CaCo2Zn2 (space group I4/mmm, #139) / r²SCAN / average volume per atom 16.6 Å³ per atom